Calculated properties

crystal  system  functional  remark  result
low-cristobalite SiO₂(101) covered with NH₂ at an areal density of 4.9 nm⁻²  surface N atom (bonded to H and Si, and to Zr of the adsorbate; accepting an H bond from N; level with the adsorbate-free surface's top heavy atom) beside the adsorbed product of the step N-H* + Zr(NMe2)4 → N-Zr(NMe2)3* + HNMe2, surface coverage 0.61 nm⁻²  r²SCAN+rVV10  one of several forms of this termination; the surface is metastable, as it has a lower form; the product may have lower forms  N–H bond length 1.02 Å; N–Si bond length 1.69 Å; distance from surface N to the bonded Zr atom of the adsorbate 2.13 Å; hydrogen-bond distance to the H of the donor N–H group 2.39 Å
3C-gallium(III) phosphide  nitrogen–hydrogen complex (N_P–Hᵢ), q = +1, C3v  HSE06 at r²SCAN's lattice  -  d(N–H) at the defect (64-atom host supercell, 1 k-point) 1.021 Å
(0001) surface of β-Si₃N₄ with NH₂ and NH coverages of 6.0 and 6.0 nm⁻²  surface N atom (bonded to H and Si, and to Si of the adsorbate; donating an H bond to N; level with the adsorbate-free surface's top heavy atom) beside the adsorbed product of the step N-Si(SiCl3)Cl2* + H → N-Si(SiCl3)Cl* + HCl (earlier: Si2Cl6 binds at N-H and loses Cl as HCl; SiCl3 = trichlorosilyl), surface coverage 0.67 nm⁻²  r²SCAN+rVV10  the product may have lower forms  N–H bond length 1.04 Å; N–Si bond length 1.75 Å; distance from surface N to the bonded Si atom of the adsorbate 1.69 Å; H···acceptor distance of the hydrogen bond donated to N 1.85 Å
pristine GaN (101̄0) facet  surface N atom (bonded to H and 3 Ga; level with the adsorbate-free surface's top heavy atom) beside the adsorbed product of the step N2H4 → NHNH2* + H* (N2H4 dissociates at a bond to H), surface coverage 1.01 nm⁻²  r²SCAN+rVV10  the product may have lower forms  N–H bond length 1.02 Å; smallest bonded N–Ga distance 1.94 Å; length of the longest nitrogen–gallium bond 1.96 Å
hydroxylated monoclinic ZrO2(-111), with 4.5 bridging OH per nm²  N atom (bonded to H and 2 C) of intact adsorbed imidazole, coverage 0.75 per nm²  r²SCAN+rVV10  -  N–H bond length 1.01 Å; smallest bonded N–C distance 1.35 Å; length of the longest nitrogen–carbon bond 1.38 Å; height relative to the topmost heavy atom of the surface before adsorption 2.8 Å
AlN(10-10), with one NH2 on each top Al and one H on each top N  surface N atom (bonded to 2 H and Al, and to Al of the adsorbate; donating 2 H bonds to N; level with the adsorbate-free surface's top heavy atom) beside the adsorbed product of the step N-AlMe2* + N2H4 → N-AlMe(NHNH2)* + CH4 (earlier: AlMe3 monomer binds at N-H and loses Me as CH4), coverage 1.08 per nm²  r²SCAN+rVV10  the product may have lower forms  N–H bond length 1.02 Å; N–Al bond length 1.88 Å; distance from surface N to the bonded Al atom of the adsorbate 1.94 Å; minimum hydrogen–acceptor distance in hydrogen bonds donated to nitrogen 2.15 Å
GaAs(100)-(2×2), ending in As dimers with one H each  N atom (in C5H16NSi, which has no bond to the surface; bonded to H, 2 C and Si) of reacted SiMe3(NMe2) (turned into C5H16NSi (with H from the slab, with no bond to the surface)), surface coverage 0.78 nm⁻²  r²SCAN+rVV10  other products may be lower  N–H bond length 1.10 Å; N–C bond length 1.48 Å; N–Si bond length 1.85 Å; height relative to the topmost heavy atom of the surface before adsorption 2.6 Å